Computed values

Crystal & Symmetry & System & Functional & Remark & Result \\
\hline
In3As2P & P3m1, no. 156 & - & PBE+D3 & - & average volume per atom 28.1 Å^3/atom \\
KFe2As2 (potassium iron arsenide) & I4/mmm, no. 139 & - & PBE & doubtful: it includes the strain energy of another functional's geometry & E_f -0.20 eV/atom \\
ZrTe5 (zirconium telluride) & - & sheet & r²SCAN & - & E_vac − EF 4.46 eV \\
Hf2SiN4 & Fd-3m, no. 227 & in the unit cell of Ge2SiN4 & PBEsol & - & DOS near EF (about ±0.4 eV) 0.188 states/eV per atom; Voigt–Reuss–Hill shear modulus 138.2 GPa; polycrystalline Young's modulus (Hill) 381.2 GPa; C11 691.5 GPa; C12 440.6 GPa; C44 147.5 GPa \\
Cu2CoF6 (copper cobalt fluoride) & P-3m1, no. 164 & - & r²SCAN & - & magnetic moment 0.56 μB per atom \\
Sc2InGaS6 (scandium indium gallium sulfide) & R3, no. 146 & - & PBEsol & - & average volume per atom 20.4 Å^3/atom \\
SnO2 (tin oxide) & I4/m, no. 87 & +1.6% [001] uniaxial strain & PET-OMat-S (machine-learned potential) & - & E(ε) − E(0) 2.689 meV/atom; uniaxial stress σ (positive in tension) 3.389 GPa \\
Al4PSb3 & Pmm2 & +2% biaxial strain in the (001) plane & HSE06@PBE & - & theoretical VBM–CBM gap 1.23 eV \\